{"compound": "substrate-free ZrO2 film 7 cation layers thick, cut parallel to the (110) plane of the tetragonal P42/nmc crystal", "system": "indexed on a 3.6 × 3.6 × 5.2 Å cell, bare", "method": "r2SCAN+rVV10", "remark": "the same calculation in HSE06 missed its lab check; it may have no barrier to the lower form; only metastable; the k-mesh can miss a band edge", "ionisation energy I from bulk Ev (mean of top and bottom faces) [eV]": 8.11}
{"compound": "GaN", "space_group": "P63mc, No. 186", "system": "Mn substituting for Ga at a mixed (a+c) threading dislocation, Burgers vector 1/3⟨11-23⟩, line along [0001], glide plane (1-100), lowest core structure found, one defect per 10.4 Å of line", "method": "r2SCAN", "dNN(Mn) at the dislocation core, q = 0 [Å]": 1.84, "Loewdin partial charge of the manganese atom at the dislocation core, for overall defect charge 0 [e]": 1.33, "Hirshfeld moment on the Mn atom at the dislocation core (q = 0) [μ_B]": 3.53, "separation between the most favourable binding site and the centre of the dislocation core in charge state 0 [Å]": 4.3, "excess Voronoi volume of its most stable site in the clean dislocation core, for charge state 0 [%]": 8.5}
{"compound": "one adsorbed Ru atom on an Co(10-10) substrate", "method": "transition-state theory on r2SCAN+rVV10 with RPBE's prefactor", "remark": "this method missed its lab check on barriers", "jump rate per path along the easiest diffusion direction at 25 °C [s⁻¹]": 3.2e+10, "jump rate per path along the easiest diffusion direction at 100 °C [s⁻¹]": 7.7e+10}
{"compound": "one Mo atom filling a single Zr vacancy 4.3 Å beneath the Si-terminated (021) facet of ZrSi2", "system": "axes c < a < b", "method": "rev-vdW-DF2", "h_Mo above the clean-surface top atomic plane [Å]": -4.41, "distance of Mo from the ideal lattice position [Å]": 0.13, "shortest Mo–Si distance [Å]": 2.64, "q_Bader(Mo) [e]": 0.33, "largest host-lattice atomic displacement u_max [Å]": 0.15}
{"compound": "MoP", "space_group": "P-6m2, No. 187", "system": "freestanding 1.11 nm (0001) film, 7 atomic layers, both faces Mo-terminated, with 5.5 H atoms/nm² adsorbed in an ordered layer on the top face, 300 K, current along [1-100]", "method": "RPBE on rescaled r2SCAN geometries", "remark": "not checked against measurements", "ballistic electrical conductance per unit width with a rigid -0.2 eV shift of the Fermi level [G₀/nm]": 9.79, "ballistic electrical conductance per unit width with a rigid -0.1 eV shift of the Fermi level [G₀/nm]": 9.74, "ballistic electrical conductance per unit width with a rigid +0.1 eV shift of the Fermi level [G₀/nm]": 8.95, "ballistic electrical conductance per unit width with a rigid +0.2 eV shift of the Fermi level [G₀/nm]": 8.34}
{"compound": "Si", "system": "Mn_i center, net spin 4 μB at charge +1 and 3 μB at charge 0", "method": "DD-r2SCAN", "remark": "such values missed their lab check", "PL FWHM (0 K, electron capture, initial charge +1) [eV]": 0.10, "emission bandwidth at 0 K for hole capture by a center of charge 0 [eV]": 0.10}
{"compound": "Lu3BC3", "space_group": "Cmcm, No. 63", "system": "r2SCAN structure, axes a < b < c", "method": "r2SCAN + Boltzmann transport with a constant mean free path", "remark": "this method missed its lab check; the bands' parts of the mean Hall coefficient nearly cancel, so unequal scattering could change even its sign", "1/(e·abs(mean RH)) at 295 K [×10²² cm⁻³]": 1.40, "295 K Hall mobility per nm of MFP [cm2/V·s]": 0.820}
{"compound": "rupture of the Si–N bond of Si(NH2)3-N(SiH3)2 (a molecular model of silicon nitride) by the HF2⁻ anion together with the NH4⁺ cation in water", "system": "3 further explicit waters, etchant at 1 mol/L, its parts already together, associative path", "method": "PBE0-D3(BJ)/SMD//B3LYP-D4", "remark": "this method missed its lab check", "Gibbs free energy of the reactant complex relative to the separated reactants at 25 °C [kJ mol⁻¹]": 3.5, "ΔG of TS1 for Si-F bond formation at 25 °C with respect to the separate reactants [kJ mol⁻¹]": 29.1, "G_rel of the 1st intermediate (adduct, T = 25 °C, referenced to separated reactants) [kJ mol⁻¹]": -25.2, "ΔG(TS2, 2 H transfers) vs. separated reactants at 25 °C [kJ mol⁻¹]": -0.1, "ΔG(separated reactants → adduct Int2) at 25 °C [kJ mol⁻¹]": -19.4, "G_rel of the 3rd TS (Si-F bond-forming step, T = 25 °C, zero at separated reactants) [kJ mol⁻¹]": 0.4}
{"compound": "gas-phase dissociative ionization e⁻ + InCl(OEt) → In(OEt)⁺ + Cl + 2 e⁻", "method": "PBE0-D3(BJ)//ωB97X-D3(BJ)", "remark": "not checked against measurements", "thermochemical threshold at 0 K [eV]": 10.18}
{"compound": "gaseous Mo(NtBu)2(OH)2⁻", "system": "doublet, anion of: bis(tert-butylimido)dihydroxomolybdenum", "method": "ωB97X-D3(BJ)", "E_ZPE [eV]": 7.593}
{"compound": "clean Ge(111)-2×2 with adatoms", "system": "neutral Si atom on Ge's site, 1.66 nm² cell", "method": "HSE06-D3(BJ)//r2SCAN+rVV10", "remark": "r2SCAN+rVV10 missed its lab check", "segregation energy from the sixth atomic layer to an adatom's place (negative if favourable) [eV]": 0.40, "segregation energy from the sixth atomic layer to the top atomic layer (a site that bears an adatom) (negative if favourable) [eV]": 0.17, "segregation energy from the sixth atomic layer to the top atomic layer (a threefold site) (negative if favourable) [eV]": 0.34, "segregation energy from the 6th to the 2nd atomic layer, negative if favorable [eV]": -0.03, "ΔE_seg from layer 6 to layer 3, negative when the atom prefers layer 3 [eV]": -0.01}
{"compound": "Mo(110)-(2×1)-O (θ = 1/2, 3-fold hollow sites)", "system": "C atom (in C6H13S; bonded to 2 H, C and S) of reacted HexSH (split into C6H13S (on Mo) and H (on Mo)), coverage 0.89 per nm²", "method": "r2SCAN ΔSCF on r2SCAN+rVV10 geometries", "remark": "its lab check passed, but had no case like this; other products may be lower", "C 1s BE (vs. EF, one-point calibration to experiment) [eV]": 284.56}
{"compound": "gaseous Hf(OMe)4(NCMe)", "system": "name: (acetonitrile)tetramethoxohafnium", "method": "ωB97X-D3(BJ)", "Hirshfeld atomic charge of Hf [e]": 0.79, "q_min (Hirshfeld, one OMe ligand) [e]": -0.26, "max q_Hirshfeld(OMe ligand) [e]": -0.23, "Hirshfeld charge on the acetonitrile ligand [e]": 0.23}
{"compound": "Al(dmap)(CH3) adsorbed on Al-terminated θ-CuAl2(001) precovered with 10.9 O per nm²", "system": "1.83 nm² cell, dmap: 1-dimethylamino-2-propoxide", "method": "rev-vdW-DF2", "remark": "this method missed its lab check on clean surfaces; the surface itself rearranges; the layer rearranges into a lower form than its reference", "formation energy relative to Al(s), CH4(g), H2O(g), NH3(g) and H2(g) [eV]": 1.20}
{"compound": "water-solvated [Hf(NO3)(OH)3(H2O)3] complex", "system": "capped octahedral, singlet, ligand bound by 1 O; ligand, in any protonation state: nitrate", "method": "B3LYP-D4/C-PCM with no outer waters", "harmonic frequency of the highest-energy normal mode [1/cm]": 3826}
{"compound": "amorphous multicomponent oxide with In, Ga and Zn cations in a mole ratio of 2:1:3", "system": "Zn atom (bonded to 3 O and 1 H; to 4 O without the defect; 1.74 Å from the defect) at an O vacancy holding two H (charge 0; as two H on metals; the missing O was bonded to 1 In, 1 Ga and 2 Zn; nearest metals Ga at 1.9 Å, Zn at 2.1 Å, Zn at 2.1 Å, In at 2.4 Å and Zn at 3.3 Å)", "method": "HSE06 on r2SCAN geometries", "remark": "such values missed their lab check; a learned potential made the glass", "⁶⁷Zn C_Q [MHz]": 21.3}
{"compound": "monoclinic HfO2 (P21/c) alloyed with Ba and Mo at 6.25% and 6.25% of the metal sites, respectively", "system": "stress-free, one quasi-random Hf28Ba2Mo2O64 cell", "method": "LDA", "remark": "not checked against measurements", "tr(ε∞)/3": 5.36}
{"compound": "GaAs (F-43m) with C on 1.56% of the As sites (3.4×10²⁰ cm⁻³)", "system": "periodic array of neutral dopants, at the undoped r2SCAN lattice, no spin-orbit coupling", "method": "LAK on r2SCAN geometries", "remark": "the same calculation in HSE06 missed its lab check", "Burstein–Moss shift ΔEBM (undoped host, rigid bands, same hole concentration) [eV]": 0.281, "optical mass m_opt of the pristine host in the rigid-band approximation (RBA) at equivalent hole doping [m₀]": 0.410, "unscreened plasma energy of the undoped host in the rigid-band approximation at the same hole concentration [eV]": 1.07}
{"compound": "amorphous oxide of In and Zn in the atomic ratio 1:2", "system": "nearest metal to an H on metal at an O vacancy holding one H (charge +1)", "method": "LAK on r2SCAN geometries", "remark": "such values missed their lab check; a learned potential made the glass; some sites include a lasting rearrangement of the glass", "magnitude of the ⁶⁷Zn quadrupole coupling constant C_Q, averaged over 5 sites where the metal is Zn [MHz]": 22.1, "minimum magnitude of the ⁶⁷Zn quadrupolar coupling constant C_Q over 5 sites where that atom is Zn [MHz]": 17.7, "maximum magnitude of the ⁶⁷Zn quadrupolar coupling constant C_Q over 5 sites where that atom is Zn [MHz]": 27.8, "standard deviation (1σ) of the magnitude of the ⁶⁷Zn quadrupolar coupling constant C_Q over 5 Zn sites [MHz]": 4.6}
{"compound": "polar orthorhombic (Pca21) HfO2 with Nb on 3.12% of the cation sites and N on 1.56% of the anion sites", "system": "stress-free, one quasi-random Hf31NbO63N cell, uniform polarization reversal with oxygen crossing the cation planes, through Pbcm", "method": "r2SCAN+rVV10", "VTS per cation [Å³]": 32.27, "calculated Eg (at the transition state) [eV]": 3.76}
{"compound": "reduced-density amorphous InGaZnO4 (ρ = 4.75 g cm⁻³)", "system": "hydroxyl's O at an O vacancy holding two H (charge +2)", "method": "LAK ΔSCF on r2SCAN geometries", "remark": "a learned potential made the glass; without the cell's charged background, about 0.2 eV higher per unit of positive charge; some sites include a lasting rearrangement of the glass", "average O 1s binding energy shift of 8 sites with respect to the O average in the defect-free film [eV]": 2.20, "lowest O 1s core-level shift among 8 sites, relative to the mean O 1s binding energy of the defect-free film [eV]": 1.80, "shift in O 1s core-electron binding energy (ΔCEBE) from the O average of the film without defects, maximum of 8 sites [eV]": 2.62}
{"compound": "Al5Mo", "space_group": "R-3c", "system": "(0001) top surface, current in that plane and perpendicular to [11-20], single crystal with fully diffuse surfaces", "method": "r2SCAN + a Boltzmann size-effect model", "remark": "not checked against measurements; its bulk resistivity comes from a calculation that missed its lab check", "ρ_film (5 nm, 295 K) [micro-ohm cm]": 47.6, "ρ_film (10 nm, 295 K) [micro-ohm cm]": 34.4, "ρ_film (20 nm, 295 K) [micro-ohm cm]": 27.3}
{"compound": "[Ni(C6H5O)(H2O)5]+ in water", "system": "octahedral, triplet, ligand bound by 1 phenolic O; ligand, in any protonation state: phenolate", "method": "ωB97M-V/SMD//B3LYP-D4 with no outer waters", "Wiberg bond order from Ni to the ligand's phenolic O": 0.23, "min. Ni–O(aqua) Wiberg bond order (WBO)": 0.15, "highest WBI among the Ni–H2O bonds": 0.16}
{"compound": "wurtzite Al0.67Sc0.33N (0001) film sandwiched between short-circuited NbO2-terminated SrNbO3(001) electrodes", "system": "8 cation planes thick, ordered alloy with zigzag chains of the rarer cation, cubic perovskite SrNbO3 strained to fit the film, abrupt single-domain model, polarity named as it started, at the interface that the polarization points away from", "method": "r2SCAN+rVV10", "remark": "not checked against measurements; the film didn't stay uniform, so its phase and any polarization are only the starting ones", "2D density of N(film)···Nb(electrode) close contacts [per nm²]": 6.0, "closest N(film)···Nb(electrode) contact [Å]": 2.00, "average N(film)–Nb(electrode) bond length [Å]": 2.04, "2D density of Sc(film)···O(electrode) close contacts [per nm²]": 2.4, "closest Sc(film)···O(electrode) contact [Å]": 2.40, "average Sc(film)–O(electrode) bond length [Å]": 2.40}